Crystal  Symmetry  Functional  Electric field gradient Vzz at Se [×10²¹ V/m²]  η of the EFG at Se
Sc2Se  Pnma  r²SCAN  -5.08  0.48